1. MgO, two-dimensional (2D) nanosheet: PBEsol average in-plane Young's modulus of the sheet 181.4 N/m
2. Bi2S3, sheet: revPBE+D3(BJ) average in-plane Young's modulus of the sheet 69.50 N/m
3. Bi₂Te₃, two-dimensional (2D) nanosheet: PBE+D4 average in-plane Young's modulus of the sheet 52.08 N/m
4. GaCrS₂I₂, two-dimensional (2D) nanosheet: PBEsol average in-plane Young's modulus of the sheet 74.00 N/m, highest spin magnetic moment among all atomic sites 2.663 Bohr magnetons
5. MoW2Te6, sheet: Stillinger-Weber (force field) average in-plane Young's modulus of the sheet 82.66 N/m
6. MoTe₂, two-dimensional (2D) nanosheet: r2SCAN average in-plane Young's modulus of the sheet 81.92 N/m
7. SiSe₂, two-dimensional (2D) nanosheet: r2SCAN average in-plane Young's modulus of the sheet 97.56 N/m
8. WTe₂, two-dimensional (2D) nanosheet: r²SCAN+SOC average in-plane Young's modulus of the sheet 90.67 N/m
9. GeBi₂Se₂Te₂, two-dimensional (2D) nanosheet: LDA average in-plane Young's modulus of the sheet 84.40 N/m
10. PtO2, sheet: optB88-vdW average in-plane Young's modulus of the sheet 131.5 N/m
11. ZrSeTe, sheet: SevenNet-l3i5 (machine-learned potential) average in-plane Young's modulus of the sheet 42.92 N/m
12. SbOBr, two-dimensional (2D) nanosheet: PET-OMat-S (machine-learned potential) average in-plane Young's modulus of the sheet 86.92 N/m